First-principles data

r2SCAN+rVV10 run on hydrogenated amorphous carbon (a-C:H, 36 at.% H, C96H54 cell), one HCl molecule, at the bottleneck of one cell, ring of 24 C atoms, centered 1.65 Å from the nearest atom of the unperturbed glass, shortest H–C distance 1.62 Å (remark: not checked against measurements; the glass is a bond-switching model; for the intact gas, which may also react with the glass; a lower path may be missing) finished: activation energy for permeation, from the gas phase to the top of the easiest path through the glass = 1.67 eV, energy barrier for diffusion along the easiest path through the glass (highest point minus lowest-energy site) = 2.30 eV, ΔZPE (permeation barrier) = 0.06 eV
PBE0-D3(BJ) on r2SCAN+rVV10 geometries run on SiO2 with an amorphous structure, one N2 molecule (remark: not checked against measurements; a learned potential made the glass) finished: energy barrier for permeation from the gas phase to the highest saddle point on the most favourable path through the glass, median across 5 simulation cells = 0.89 eV, migration barrier from the lowest-energy site to the highest saddle point on the most favorable path through the glass, median across 5 simulation cells = 1.16 eV
r2SCAN+rVV10 run on hydrogenated amorphous silicon carbonitride (SiCN:H) with 21% H (modelled as Si46N32C26H28), one Kr atom, at one cell's bottleneck, in a ring of 9 Si, 4 C and 5 N atoms, centred 1.28 Å from the nearest atom of the undisturbed glass, closest contact Kr to H 2.17 Å (remark: not checked against measurements; the glass is a bond-switching model) finished: activation energy for permeation, from the gas phase to the top of the easiest path through the glass = 3.47 eV, energy barrier for diffusion along the easiest path through the glass (highest point minus lowest-energy site) = 3.13 eV, ΔZPE (permeation barrier) = 0.02 eV
r2SCAN+rVV10 run on amorphous SiOCN with 11% H (modelled as Si40O40N18C10H14), one H2O molecule, at one cell's bottleneck, centred 3.09 Å from the nearest atom of the undisturbed glass, closest contact H to O 2.18 Å (remark: not checked against measurements; the glass is a bond-switching model; for the intact gas, which may also react with the glass; the top is approximate, as no saddle converged) finished: activation energy for permeation, from the gas phase to the top of the easiest path through the glass = -0.46 eV, energy barrier for diffusion along the easiest path through the glass (highest point minus lowest-energy site) = 0.34 eV, ΔZPE (permeation barrier) = 0.06 eV